Calculated properties

HSE gives Cs3BrCl2 (Cmcm, no. 63) (remark: doubtful: it includes the strain energy of another functional's geometry) a mixing energy relative to CsCl and CsBr in the P63/mmc structure of 3.438 meV atom⁻¹.